Computed values

[DD-r2SCAN] α-quartz SiO2 (space group P3221), Sc on Si's site, in its lowest form at each charge (remark: not checked against measurements): (−/0) acceptor level above the valence band = 3.22 eV, pressure coefficient of ε(0/-1) − EV = 11 meV/GPa, d(EC − ET)/dp, 0/-1 level = 118 meV/GPa
[rev-vdW-DF2] isolated F adatom on an unsupported 1T-HfS2 monolayer (remark: a shallow level, mostly set by the cell's size; depends on the cell's size; one charge is never the lowest in HSE06 (negative U); such values missed their lab check): (−/0) acceptor level above the valence band = 0.22 eV, (−/0) acceptor level below the conduction band = 1.00 eV, CTL (0/-1) w.r.t. vacuum = -6.30 eV